Simulation summary

orthorhombic Al5GaIr6 (Cmmm) / GGA-PBEsol / bulk modulus B0 247 GPa
Zr2GaB (R-3m), +1% biaxial strain in the (11-20) plane, other dimensions held / HSE06 / density of states within about 0.2 eV of the Fermi energy 0.432 states/eV per atom / mean Fermi velocity ⟨vF⟩ 4.891 10⁵ m/s
trigonal ordered Hf0.5Zr0.5CuGa (P-3m1) / r²SCAN (remark: doubtful: the cells may differ in a second way, such as a distortion that only some of them made, so their differences needn't come from the stated change) / energy per atom referenced to the P-6m2-ordered phase with 50% unlike pairs -3.885 meV per atom
Zn2SnO4 (I-42d), at 2.5 GPa / HSE06 / a-axis length 7.279 Å / cell parameter along the c axis 6.717 Å / calculated density 5.850 g/cm³ / mean NN distance 1.958 Å / mean bond length between the Sn site and its 4 nearest neighbours 1.956 Å; vs measured: Zn2SnO4 (spinel, Fd-3m) at ambient pressure: density = 6.393 g/cm³ (X-ray density)
tetragonal Ni2CoMgB (P4/mmm) / HSE06 (remark: without LO-TO splitting) / highest phonon wavenumber at q = 0 (without LO–TO splitting) 642 1/cm
monoclinic InLaRb2O4 (P2/m) / vdW-DF-cx / formation energy -2.26 eV atom⁻¹
In2GeTe4 (I-4m2) / PET-OMat-S (machine-learned potential) / V/N 31.6 Å³ per atom
triclinic BiSn4Ga2As (P1) / HSE06 (remark: doubtful: it includes the strain energy of another functional's geometry) / formation energy 0.01 eV atom⁻¹